Calculated properties

Task: estimate the r2SCAN meta-GGA result for strontium titanium zirconium oxide (SrTi2ZrO6) in P4/mmm, tetragonal (at 8 gigapascals).
Answer: density of states within about 0.2 eV of the Fermi level 0.470 states/eV per atom

Task: estimate the GGA-PBEsol result for the Ca-Au-Pb-Bi compound Ca4Au2PbBi in R-3m, rhombohedral (remark: doubtful).
Answer: density of states within about 0.2 eV of the Fermi level 0.333 states/eV per atom

Q: What does WC give for Zr2AlC MAX phase in P63/mmc, hexagonal?
A: The density of states within about 0.2 eV of the Fermi level is 0.346 states/eV per atom.

Task: estimate the r2SCAN+rVV10 result for PbGeSe3 in P3m1, trigonal ((0001) plane strained biaxially by -1.5%) (remark: doubtful: it relaxed to a cell whose proportions differ from the given one's by over 8%).
Answer: density of states within about 0.2 eV of the Fermi level 0.258 states/eV per atom, energy relative to the unstrained cell 2.757 meV/atom and mean in-plane stress, positive in tension -1.208 GPa

Task: estimate the rev-vdW-DF2 result for GeSe2 in P-3m1.
Answer: density of states within about 0.2 eV of the Fermi level 0.318 states/eV per atom, mean Fermi velocity 3.342 10⁵ m/s, shear modulus (Hill average) 16.42 GPa, Young's modulus (Hill average) 42.60 GPa, elastic constant C11 101.8 GPa and elastic constant C12 41.30 GPa
When GeSe2 (amorphous) is measured, the shear modulus is 10 GPa and the Young's modulus is 27.5 GPa.

Task: estimate the r2SCAN meta-GGA result for PbSi2CGe2 in Imm2, orthorhombic.
Answer: density of states within about 0.2 eV of the Fermi level 0.363 states/eV per atom

Q: What does DFT-LDA give for the Ta-Al compound TaAl3 in Cmmm, orthorhombic?
A: The density of states within about 0.2 eV of the Fermi level is 0.495 states/eV per atom and the mean Fermi velocity is 5.462 10⁵ m/s.

Q: What does GGA-PBE give for BaNi2GeSi in I4mm?
A: The density of states within about 0.2 eV of the Fermi level is 0.584 states/eV per atom.

Q: What does DFT-LDA give for TiHfGe2 in Cmmm (at 5 GPa)?
A: The density of states within about 0.2 eV of the Fermi level is 0.475 states/eV per atom.

Task: estimate the r2SCAN meta-GGA result for the W-Cu compound WCu in Pmma, orthorhombic.
Answer: density of states within about 0.2 eV of the Fermi level 0.557 states/eV per atom and mean Fermi velocity 4.888 10⁵ m/s

Q: What does DFT-LDA give for Ga2NAs in P3m1, trigonal?
A: The density of states within about 0.2 eV of the Fermi level is 0.141 states/eV per atom.

Q: What does DFT-LDA give for lanthanum cobalt germanide (LaCo2Ge2) in I4/mmm, tetragonal?
A: The density of states within about 0.2 eV of the Fermi level is 0.869 states/eV per atom.

Task: estimate the GGA-PBEsol result for Mn6Zn2CSe in P4/mmm, tetragonal.
Answer: density of states within about 0.2 eV of the Fermi level 0.852 states/eV per atom, spin polarisation near the Fermi level -40.05 % and largest spin moment on one atom 2.967 μB

Q: What does GGA-PBE give for titanium ruthenium phosphide (TiRuP) in P-62m, hexagonal?
A: The density of states within about 0.2 eV of the Fermi level is 0.749 states/eV per atom.

Q: What does GGA-PBE give for rhodium germanide (RhGe) in F-43m, cubic?
A: The density of states within about 0.2 eV of the Fermi level is 0.409 states/eV per atom, the mean Fermi velocity is 8.117 10⁵ m/s and the energy relative to the Pm-3m structure is 273.9 meV/atom.

Task: estimate the GGA-PBE result for HfTa2Nb2C5 in Imm2 (+3% biaxial strain in the (001) plane, other dimensions held).
Answer: density of states within about 0.2 eV of the Fermi level 0.320 states/eV per atom, energy relative to the unstrained cell 42.20 meV/atom and mean in-plane stress, positive in tension 18.97 GPa

Q: What does DFT-LDA give for GaVSi2 in R3m?
A: The density of states within about 0.2 eV of the Fermi level is 0.795 states/eV per atom and the mean Fermi velocity is 4.666 10⁵ m/s.

Q: What does LAK give for Mo3NbC3Si in Immm, orthorhombic (lattice fixed to that of Ta3NbC3Si)?
A: The density of states within about 0.2 eV of the Fermi level is 0.724 states/eV per atom.

Task: estimate the GGA-PBEsol result for cobalt thallium nitride (Co3TlN) in Pm-3m, cubic.
Answer: density of states within about 0.2 eV of the Fermi level 0.705 states/eV per atom, spin polarisation near the Fermi level -40.74 % and largest spin moment on one atom 0.963 μB

Task: estimate the PW91 result for NbTa in P4/mmm.
Answer: density of states within about 0.2 eV of the Fermi level 1.230 states/eV per atom

Task: estimate the r2SCAN meta-GGA result for V2H in C222 (-2.4% biaxial strain in the (100) plane).
Answer: density of states within about 0.2 eV of the Fermi level 0.610 states/eV per atom, mean Fermi velocity 3.430 10⁵ m/s, energy relative to the unstrained cell 13.18 meV/atom and mean in-plane stress, positive in tension -9.544 GPa

Task: estimate the DFT-LDA result for FeB-type MnB.
Answer: density of states within about 0.2 eV of the Fermi level 0.492 states/eV per atom, spin polarisation near the Fermi level 29.64 % and largest spin moment on one atom 1.914 μB

Task: estimate the GGA-PBE result for CuBSi in P63/mmc, hexagonal.
Answer: density of states within about 0.2 eV of the Fermi level 0.154 states/eV per atom

Q: What does GGA-PBEsol give for hafnium titanium vanadium nitride (Hf2Ti2VN5) in C2/m, monoclinic ((001) plane strained biaxially by +1%)?
A: The density of states within about 0.2 eV of the Fermi level is 0.397 states/eV per atom, the energy relative to the unstrained cell is 3.602 meV/atom and the mean in-plane stress, positive in tension is 5.832 GPa.

Q: What does r2SCAN meta-GGA give for the Ir-Co compound IrCo2 in I4/mcm, tetragonal?
A: The density of states within about 0.2 eV of the Fermi level is 0.928 states/eV per atom, the spin polarisation near the Fermi level is -35.60 % and the largest spin moment on one atom is 2.068 μB.

Q: What does GGA-PBEsol give for zinc-blende GaBi in F-43m?
A: The density of states within about 0.2 eV of the Fermi level is 0.130 states/eV per atom.

Q: What does GGA-PBE give for calcium zirconium gallium silicide (CaZrGa2Si2) in Imm2, orthorhombic?
A: The density of states within about 0.2 eV of the Fermi level is 0.260 states/eV per atom.

Task: estimate the r2SCAN+D3(BJ) result for TiReS2Te2 in P-6m2, hexagonal.
Answer: density of states within about 0.2 eV of the Fermi level 0.770 states/eV per atom

Q: What does r2SCAN meta-GGA give for Cr2Tl in I4/mmm?
A: The density of states within about 0.2 eV of the Fermi level is 0.786 states/eV per atom and the mean Fermi velocity is 3.503 10⁵ m/s.

Task: estimate the GGA-PBE result for KIn2CAs in P4mm, tetragonal (remark: doubtful).
Answer: density of states within about 0.2 eV of the Fermi level 0.186 states/eV per atom

Q: What does vdW-DF-cx give for Ru3Cu4Al3 in Pm (at 10 GPa)?
A: The density of states within about 0.2 eV of the Fermi level is 0.528 states/eV per atom.

Task: estimate the r2SCAN meta-GGA result for calcium copper phosphide (CaCuP) in P63/mmc, hexagonal (remark: doubtful: the average over energy may be far from the value at the Fermi level itself, and can even change the other way).
Answer: density of states within about 0.2 eV of the Fermi level 0.047 states/eV per atom